| crystal | symmetry | theory | result |
|---|---|---|---|
| orthorhombic Au$_{14}$GeSb | Amm2, no. 38 | r2SCAN meta-GGA | Au 5d orbital occupancy per atom 9.8; band center ε_5d − E$_{F}$ of occupied Au states -4.32 eV; Ge 4s orbital occupancy per atom 1.8; band center ε_4s − E$_{F}$ of occupied Ge states -7.80 eV; Ge 4p orbital occupancy per atom 2.7; band center ε_4p − E$_{F}$ of occupied Ge states -4.23 eV |
| SrAuZn2In | Imm2 | r2SCAN meta-GGA | CIE L* 87; CIELAB a* (+ red, − green) -4; b* 11; C* value in CIELAB color space 12 |
| monoclinic MgCu$_{2}$Te$_{3}$ | P2$_{1}$/m, no. 11 | r2SCAN+rVV10 | ε$_{2}$ at 3 eV excluding the intraband (Drude) term 4.5; ε$_{2}$ at 5 eV excluding the intraband (Drude) term 8.2 |
| triclinic IrAgAc$_{2}$O$_{8}$ | P$\bar{1}$, no. 2 | r2SCAN meta-GGA | Ir 5d orbital occupancy per atom 5.9; band center ε_5d − E$_{F}$ of occupied Ir states -5.67 eV; O 2p orbital occupancy per atom 4.7; band center ε_2p − E$_{F}$ of occupied O states -2.81 eV |